compound, symmetry, case, method, remark, result
the gas-phase reaction Hf(MeCp)2(CH3)2 + cyclo[NHSiH2NHSiH2] → Hf(cyclo[NSiH2NHSiH2])(MeCp)(CH3)2 + MeCpH, -, second reactant: a molecular model of a silazane ring of two Si; surface modeled: silicon nitride; MeCpH: 1-methylcyclopentadiene, ωB97X-D3(BJ), -, length of the new hafnium–nitrogen bond in the first reaction product 2.03 Å; first-product Mayer bond order for the newly created Hf–N bond 0.96; q_Hirshfeld(Hf) in product 1 0.67 e; length of the new hydrogen–carbon bond in the second reaction product 1.11 Å; second-product Mayer bond order for the newly created H–C bond 0.92
reaction Ir(MeCp)(chd)* + O* → Ir(cyclo[CH2CHCHCHCHCH])(MeCp)* + OH* on Ir(111) precovered with 7.4 O per nm², -, "1.61 nm² cell, chd: 1,3-cyclohexadiene", harmonic transition-state theory on r²SCAN+rVV10//rev-vdW-DF2, "the same calculation in rev-vdW-DF2 missed its lab check on clean surfaces' barriers; an adsorbed state may be short-lived; the barrier may be too high, as the path starts above the reactants' lowest state; may be too fast, as any rise to the separated fragments isn't counted", log10 of the forward rate constant in site⁻¹ s⁻¹ at 200 °C and unit coverages 2.1; log10 of the forward rate constant in site⁻¹ s⁻¹ at 300 °C and unit coverages 4.1; log10 of the forward rate constant in site⁻¹ s⁻¹ at 400 °C and unit coverages 5.6
a-HfO2 with OH coverage of 6.7 nm⁻², -, "C atom (bonded to 3 H and Al, and to Hf of the surface) of intact adsorbed AlMe3, adsorbate coverage of 0.84 per nm²", PBEsol ΔSCF on r²SCAN+rVV10 geometries, "not checked against measurements; one small patch, and a learned potential made the glass; a bond of the surface opens", chemical shift of the carbon 1s binding energy relative to carbon bound to 3 H and Al in vapour-phase trimethylaluminium -1.14 eV
the gas-phase dissociative electron attachment e⁻ + SiMe2(SMe) → SiMe2 + SMe⁻, -, -, B2GP-PLYP-D3(BJ)//ωB97X-D3(BJ), not checked against measurements, thermodynamic threshold energy at 0 K 1.01 eV
bare Mo(110) slab, -, "MoF6 adsorbed, surface cell area 1.12 nm²", rev-vdW-DF2//r²SCAN+rVV10, this method missed its lab check on desorption, molecular ΔE_ads (negative for binding) -2.59 eV
α-In2Se3-type monolayer of In2Se3 in its polar form, -, "the polar form is taken with its fourfold metal below and sixfold above, in an applied vertical field D/ε0, positive upward, atoms held fixed, steps are vacuum above minus below, without the applied field's own drop", HSE06 on r²SCAN+rVV10 geometries, not checked against measurements, dipole potential step at E_ext = -2 V/nm -3063.8 mV; dipole potential step at E_ext = 0 V/nm -1395.9 mV; dipole potential step at E_ext = 2 V/nm 272.3 mV
reaction SiO* → O* + Si* on Si-terminated MnP-type RhSi(011) (axes b < a < c), -, -, harmonic transition-state theory on rev-vdW-DF2, this method missed its lab check on barriers, "log10(k_f/s⁻¹) at 200 °C -0.1; log10(k_f/s⁻¹) at 300 °C 2.3; log10(k_f/s⁻¹) at 400 °C 3.9; log10 of the reverse rate coefficient in s⁻¹ per surface site at 300 °C, for unit coverages of the reacting species 12.9; base-10 logarithm of the reactive sticking coefficient at 300 °C 0.0"
amorphous InGaZnO4, -, "O atom (bonded to 2 In, 1 Ga and 1 Zn; 3.11 Å from the defect) at an O vacancy (charge 0; the missing O was bonded to 3 In and 1 Ga; nearest metals Ga at 1.8 Å, In at 2.0 Å, In at 2.3 Å, In at 2.6 Å and Ga at 3.6 Å)", DFT-r2SCAN, not checked against measurements; a learned potential made the glass; it may ionize in a larger cell; with the core hole its sign may differ, "initial-state oxygen 1s core-electron binding energy minus its mean value in the film without defects 0.37 eV; O 1s binding energy shift in the initial-state approximation, relative to the same atom without the defect -0.01 eV"
monoclinic ZrO2, P21/c, "La on Zr's site, charge +2, spin 3/2, about C1 symmetry", DD-PBE0 on HSE06 geometries, "a lower, rearranged state exists", total spin population on the La atoms 0.04 electrons; total spin population on the O atoms 3.07 electrons; total spin population on the Zr atoms -0.11 electrons
RP-type layered perovskite Sr2ZrO4, -, "(001) thin film, +2% in-plane biaxial strain, P42/ncm, ideal Ruddlesden-Popper setting with a ≤ b", PBEsol on r²SCAN+rVV10 geometries, not checked against measurements, mean Born dynamical charge of strontium in the a direction 2.35 e; mean strontium dynamical effective charge along the b axis 2.35 e; average c-axis Born charge of strontium 2.62 e; mean Born dynamical charge of zirconium in the a direction 5.76 e; mean zirconium dynamical effective charge along the b axis 5.76 e; average c-axis Born charge of zirconium 5.00 e
gaseous OsCl, -, name: osmium monochloride, ωB97M-V//ωB97X-D3(BJ), -, "E(cation, optimized) − E(cation, neutral geometry) -0.01 eV; ΔE_relax (anion, neutral geometry → anion geometry) -0.24 eV"
"SiO2 (amorphous, dried, strained and exposed Si, free OH: 1.4/nm²)", -, "Si atom (in Cl5Si2; bonded to 2 Cl and Si, and to O of the surface) of reacted Si2Cl6 (split into Cl5Si2 (on O) and Cl (on Si)), adsorbate coverage of 0.69 per nm²", PBEsol ΔSCF on r²SCAN+rVV10 geometries, "not checked against measurements; one small patch, and a learned potential made the glass; the surface is metastable, as it has a lower form; other products may be lower", Si 2p3/2 binding energy shift relative to Si bonded to 3 Cl and Si in gas-phase Si2Cl6 -0.66 eV
Ti(NH)Br2 adsorbed on N/Ti-terminated TiN(100), -, -, rev-vdW-DF2, -, nearest surface N distance from adsorbate Ti 1.98 Å; shortest adsorbate-surface Ti-Ti bond length 2.79 Å; nearest surface Ti distance from adsorbate Br 2.87 Å; nearest surface Ti distance from adsorbate N 2.04 Å; Ti–Br bond length in the adsorbate 2.47 Å; Ti–N bond length in the adsorbate 1.80 Å
"(Ca, Hf)-codoped GaN in the rocksalt structure (4.17% and 4.17% of cation sites, respectively)", -, "zero stress, one Ga44Ca2Hf2N48 special quasirandom structure (SQS)", DFT (LDA), not checked against measurements, a lattice parameter 4.229 Å
gaseous InI, -, name: indium monoiodide, binary-encounter-Bethe (BEB) theory on Hartree-Fock orbitals with an ωB97M-V threshold, not checked against measurements, electron-impact total ionization cross section (TICS) at 70 eV 9.87 Å²; electron-impact total ionization cross section (TICS) at 100 eV 9.09 Å²; electron-impact total ionization cross section (TICS) at 200 eV 6.83 Å²; electron-impact total ionization cross section (TICS) at 500 eV 3.95 Å²; electron-impact total ionization cross section (TICS) at 1000 eV 2.40 Å²
the gas-phase dissociative electron attachment e⁻ + IrCl(OH) → Ir(OH)⁻ + Cl, -, -, r²SCAN-D4//ωB97X-D3(BJ), not checked against measurements; a ground state's spin is unsure, thermodynamic threshold energy at 0 K 2.89 eV
wurtzite AlN with 33.3% In on the cation sublattice, -, "(0001) film, biaxial strain ε = -3%, one quasi-random cation arrangement in an Al32In16N48 cell", r²SCAN+rVV10, not checked against measurements, basal-plane static dielectric constant at fixed strain 8.61; static relative permittivity ε_r along c at constant strain 9.90
Si-Si scission by HF2⁻(aq) (Si model cluster: Si(SiH3)2F-SiH3), -, "3 extra explicit H2O, [etchant] = 1 M, associative pathway", LC-ωPBE-D3(BJ)/SMD//B3LYP-D4, "this method missed its lab check; B3LYP-D4 and ωB97M-V disagree, so the saddle may be misplaced", ΔG‡ at 25 °C (maximum rise in G from the reactants or any prior minimum) 96.1 kJ mol⁻¹; common logarithm of the transition-state theory (TST) rate per bond per second in 1 molar etchant at 25 °C -4.0
barium platinum silicide BaPtSi, P2_13, after r2SCAN structural relaxation, LAK + Boltzmann transport with a constant mean free path, the same calculation in r2SCAN missed its lab check, weak-field ordinary Hall coefficient at 295 K 13.5 ×10⁻¹⁰ m³/C
H* + RuO(OH)* → H2O* + RuO* on Al-terminated RuAl(100), -, -, rev-vdW-DF2, this method puts whole depositions too far uphill, energy of reaction with all species adsorbed separately 1.01 eV
reaction RhF6(g) + e⁻ → RhF5⁺(g) + F⁻(g) + e⁻, -, -, B2GP-PLYP-D3(BJ)//ωB97X-D3(BJ), not checked against measurements, thermodynamic threshold energy at 0 K 11.40 eV
4H-silicon carbide, -, "C_{i}-C_{i}, 4H polytype, charge 0, on the C site with 4 Si at 1.88 to 1.90 Å, atom: Si with 5 C at 1.71 to 2.16 Å, 1.7 Å from the defect", PBEsol ΔSCF on r²SCAN geometries, such values missed their lab check; the frozen core may make Si's shifts 10 to 20% too large, Si 2p core-level shift relative to the same site in the perfect crystal -0.84 eV; Si 2p core-level binding energy shift relative to the average over Si sites in the perfect crystal -0.82 eV
amorphous GaZnO_x (Ga/Zn = 1/1), -, "O atom (neighbours Ga at 1.79 Å (which has 3 O), Zn at 1.89 Å (4 O), Zn at 1.91 Å (5 O); 2.78 Å from the defect) at an O vacancy (charge +1; the missing O was bonded to 2 Ga and 1 Zn; nearest metals Ga at 1.7 Å, Ga at 1.9 Å, Zn at 2.6 Å, Zn at 2.8 Å and Ga at 3.3 Å)", LAK on r²SCAN geometries, not checked against measurements; a learned potential made the glass; it may ionize in a larger cell; this form is never the stable one in HSE06, ¹⁷O a_iso -46.0 MHz; principal ¹⁷O hyperfine coupling constant of smallest magnitude -36.6 MHz; ¹⁷O hyperfine coupling A_yy (intermediate-magnitude principal value) -36.7 MHz; principal value of A(¹⁷O) with the largest magnitude -64.6 MHz
nickel disilicide, Fm-3m, "isolated [100] wire in vacuum, 0.86 nm in diameter,, periodic Ni8Si16 cell of 24 atoms, current parallel to the wire, at 300 K", PBEsol on rescaled r²SCAN geometries, "not checked against measurements; run without spin, though it may be magnetic", conductance in the ballistic limit 5.46 G₀; ballistic Landauer conductance per cross-sectional area G/A 0.728 ×10¹⁵ S/m²; ballistic conductance per area normalized to the bulk value 1.32; electrical conductivity normalized to the bulk value for the same constant relaxation time 0.679
amorphous In-Ga-Zn-O (In:Ga:Zn = 2:1:2), -, "In atom (bonded to 5 O at 2.06 to 2.19 Å), no defects, quench #3", HSE06 on r²SCAN geometries, "such values missed their lab check, which had only other elements; a learned potential made the glass", ¹¹⁵In quadrupole coupling C_Q (eQV_zz/h) 287 MHz
carbon, Fd-3m, "point defect Vac_{C}, minimum-energy configuration at every charge state", DFT-HSE06, -, "charge-state -1 relaxation volume, Fermi level pinned to the valence band edge 0.7 Å³; ΔV_rel (q = -1, E_F = E_C) -0.2 Å³; strain derivative of the defect formation energy, dE_f/dε, for biaxial tension in the (001) plane, q = -1, E_F at the VBM -34 meV/%; linear coefficient of E_f(ε) for uniaxial stress in the [110] direction, ε > 0 in tension, charge state -1, ε_F at the VBM -17 meV/%"
Si(100)(2×1) with Cl–Si–Si–Cl dimers after replacement of Cl by F to a coverage of 5.1 × 10¹⁴ atoms/cm², -, "recoil ejection of SiF from the surface, SiF with 3 Si-Si bonds to the surface given a translational kick straight out along the normal, its Si starting 1.93 Å under the highest atom, in a 1.18 nm² cell at 0 K", r²SCAN molecular dynamics, this method missed its lab check on differences between elements' cohesive energies; the threshold for a recoil of one of its atoms alone could be quite different, minimum recoil kinetic energy needed to escape the surface 8.12 eV; minimum recoil energy for ejection over the removal energy at frozen geometry 1.29
gas-phase reaction ZrCl3(NHiPr) → ZrHCl3 + HN=CMe2, -, -, CCSD(T)//PBE0-D3(BJ), not checked against measurements, ΔrH(298 K) 217.2 kJ mol⁻¹
"bare NiSi(010), in the setting Pnma, whose b is the shortest axis", -, "surface Ni atom (bonded to 4 Si, and to Se of the adsorbate; 0.2 Å above the adsorbate-free surface's top heavy atom) beside intact adsorbed H2Se, coverage 0.89 per nm²", r²SCAN ΔSCF on r²SCAN+rVV10 geometries, "its lab check passed, but had no case like this; the thin slab distorts; the surface is metastable, as it has a lower form; at best metastable, as a reacted form is lower", "Ni 2p3/2 BE shift from the substrate signal -0.70 eV; Ni 2p3/2 XPS shift due to initial-state effects, measured from the substrate's own peak -0.68 eV; final-state contribution to the Ni 2p3/2 core-level shift relative to the substrate peak -0.02 eV"
decomposition of surface-bound CH2C(C)NH2 to surface-bound CHC(C)NH2 and hydrogen adatom on Co(0001), -, -, optB88-vdW//rev-vdW-DF2, the same calculation in rev-vdW-DF2 missed its lab check, "E_TS − E_IS, with the adsorbed reactant as initial state 0.54 eV"
platinum indium arsenide Pt8In2As, P4/mmm, after r2SCAN structural relaxation, DFT-PBEsol, -, Fermi velocity averaged over the Fermi surface 3.97 ×10⁵ m/s
"O_i defect in amorphous In-Ga-Zn oxide, cation ratio In:Ga:Zn = 4:1:1", -, "at a site where it rests at charge 0 as a peroxide ion, with O bonded to In at 2.12 Å, In at 2.29 Å, and O bonded to Ga at 2.07 Å, In at 2.17 Å, In at 2.49 Å, Fermi level at the conduction band minimum, against ½O2", HSE06 (relaxed in HSE06), "a learned potential made the glass; not checked against measurements, and a related check on crystals missed; one site in one model", energy required to form the defect in charge state 0 0.73 eV; energy required to form the defect in charge state -1 0.17 eV